DFT results

Calculations on a Mg–C defect pair (Mg_Zr–C_O) in monoclinic ZrO2 (P2_1/c, #14) (charge +2, on the O site with 3 Zr at 2.05 to 2.16 Å) with r²SCAN yield a 2-atom average of the O net atomic charge (Bader) at 3.2 Å from the defect center of -1.31 e, a Bader atomic charge at a single Zr site (distance to defect centre: 3.3 Å) of 2.62 e, a Bader atomic charge at a single O site (distance to defect centre: 3.3 Å) of -1.39 e, a Bader atomic charge at a single Zr site (distance to defect centre: 3.4 Å) of 2.68 e, a mean Bader charge on the 2 O atoms in the lower-valued of 2 groups at 3.5 Å from the defect centre of -1.33 e and a Bader charge on a single O atom at 3.5 Å from the defect centre, the higher of 2 distinct values there of -1.30 e.
Calculations on dissociative electron ionisation of an isolated CHFCl2 molecule into CHFCl⁺, atomic chlorine and 2 outgoing electrons with B2GP-PLYP-D3(BJ)//ωB97X-D3(BJ) (remark: this method's mean absolute error is over its lab check's limit) yield a reaction threshold energy from thermochemistry at 0 K of 11.72 eV.
Calculations on loss of one H atom from adsorbed CH3CH2CH2CH2 to the surface, forming CH3CH2CH2CH* and H*, on Si-terminated WSi2(112) in the tetragonal phase with RPBE//rev-vdW-DF2 (remark: the barrier may be too low, as DFT didn't follow the whole path) yield an activation energy from the adsorbed reactant of 1.72 eV.
Calculations on an Y-on-Si substitution (Y_Si) in low quartz (SiO2) (charge -1, atom: Si with 4 O at 1.57 to 1.64 Å, 3.3 Å from the defect) with PBEsol ΔSCF on r2SCAN geometries (remark: such values missed their lab check; the frozen core may make Si's shifts 10 to 20% too large) yield a Si 2p core-level shift (CLS) referenced to the ideal bulk crystal of -1.55 eV.
Calculations on a (110)-cut slab of B1-MgO (Fm-3m) with 3 cationic layers and vacuum on both sides (bare) with r2SCAN+rVV10 (remark: not checked against measurements) yield a γ_surf (mean of both faces) of 2.81 J/m2, an energy relative to the bulk rock salt (Fm-3m) phase of 1449.3 meV per cation and an absolute vacuum-level difference between the two surfaces of 0.00 eV.
With PBEsol + Landauer transport, we obtain for the bcc Mo(110) / C49 HfSi2(001) junction (listed from the bottom up, matched at 12:3 surface cells, strained by up to 2.9%, each crystal's close-packed rows turned from the last one's by 17°) (remark: the same calculation in r2SCAN missed its lab check on sharp joins of pure metals; an idealized interface; may not be converged) an areal resistance of 3.06 fΩ m², a 1 − T̄ for electrons incident from the lower Mo (T̄ = mean transmission probability) of 82.3 %, an average reflection probability of electrons arriving from the overlying HfSi2 of 50.4 % and a G/A (Landauer) of 0.2170 ×10¹⁵ S/m².
Calculations on an O atom (bonded to 1 In and 2 Zn at 1.83 to 2.03 Å) in amorphous InGaZnO4 of low density (4.75 g/cm³) (defect-free, quenched sample 2) with r2SCAN with semicore states (remark: such values missed their lab check; a learned potential made the glass) yield a NQCC C_Q for ¹⁷O of 5.29 MHz.
Calculations on vanadium on W's site in free-standing monolayer WS2 (2H) under 2% biaxial compression with HSE (remark: such sites, shapes and spins missed their lab check) yield a total magnetic moment (spin only) in charge state +1 of 2 μ_B, a shortest V–S interatomic distance at charge +1 of 2.33 Å, a V Bader charge, charge state +1 of 1.44 e, a total magnetic moment (spin only) in charge state 0 of 1 μ_B, a shortest V–S interatomic distance at charge 0 of 2.30 Å and a V Bader charge, charge state 0 of 1.43 e.
Calculations on the gas-phase dissociative electron attachment e⁻ + AlH(SiMe3) → Al(SiMe3) + H⁻ with CCSD(T)//ωB97X-D3(BJ) (remark: not checked against measurements) yield a reaction threshold energy from thermochemistry at 0 K of 1.56 eV.
With B2GP-PLYP-D3(BJ)//ωB97X-D3(BJ), we obtain for the vapor-phase elimination of atomic H from GeH(NH2)3 to give Ge(NH2)3 (remark: not checked against measurements) a dissociation energy at 0 K of 3.38 eV.
Calculations on a single ruthenium adatom on Cu(100) whose surface layer is a quarter Mg with r2SCAN+rVV10 (remark: the adatom is metastable, as it's lower once it enters or rearranges the surface; the added element's arrangement is assumed) yield a shortest interatomic distance to Cu at the equilibrium adsorption site (lowest in energy) of 2.40 Å, a vertical adatom height in the most favourable adsorption site, referenced to the clean surface's outermost atom of 1.31 Å, a Bader charge q in the most favorable site of -0.44 e and an abs(m_s) of the adatom from Hirshfeld partitioning, lowest-energy adsorption site of 2.11 μ_B.
With r²SCAN, we obtain for Mn at the Σ3 (112)[1-10] symmetric tilt grain boundary in fcc Ir (substituting for Ir 1.4 Å from the boundary plane, one solute atom per 0.72 nm²) (remark: this method missed its lab check) a segregation energy ΔE_seg from a bulk Ir substitutional site (negative if bound) of 0.05 eV.
Calculations on the reaction RuO4 → RuO3* + O* on Cu2O(100) model of the Cu native oxide, with 5.6 bridging OH sites per nm² (1.43 nm² cell, gas at 10 Pa) with transition-state theory on rev-vdW-DF2//r2SCAN+rVV10 (remark: this method missed its lab check on sticking probabilities; a lower path may exist; a spin crossing wasn't calculated; a structure isn't fully relaxed; an electron probably moves on adsorption; its electronic state is in doubt; the product can fall back, so it assumes a further step that takes 1 s; with estimated vibrations) yield a log10 of the net rate per site in s⁻¹ at 150 °C, for this reaction in the absence of competing ones of -13.0, a log10 of the net rate per site in s⁻¹ at 250 °C, for this reaction in the absence of competing ones of -10.7, a log10 of the net rate per site in s⁻¹ at 350 °C, for this reaction in the absence of competing ones of -9.6 and a log10 of the net rate per site in s⁻¹ at 450 °C, for this reaction in the absence of competing ones of -9.9.
Calculations on Sc-doped polar orthorhombic Hf0.5Zr0.5O2 (Pca2₁) with Sc on 6.25% of cation sites and charge-compensating vacancies on 1.56% of O sites ((001) film at -1% biaxial strain, one quasi-random Hf15Zr15Sc2O63 cell) with r2SCAN+rVV10 yield a mean Bader net atomic charge on scandium of 2.11 e, a mean Bader net atomic charge on hafnium of 2.72 e, a mean Bader net atomic charge on zirconium of 2.69 e and a mean Bader net atomic charge on oxygen of -1.35 e.
Calculations on amorphous indium-tin oxide with a cation ratio of In:Sn = 1:1 with r²SCAN (remark: a learned potential made the glass; not checked against measurements) yield a fraction of 5-fold coordinated Sn atoms of 22 %, a fraction of 6-fold coordinated Sn atoms of 76 % and a fraction of 7-fold coordinated Sn atoms of 2 %.
With optB88-vdW//rev-vdW-DF2, we obtain for Al(N(CH3)2)2Br(ad) → Al(N(CH3)2)Br(ad) + N(CH3)2(ad) on Al3Sc(111) (Al/Sc-terminated) (remark: this method puts whole depositions too far uphill) a ΔE_r (each adsorbed species calculated separately) of 0.18 eV.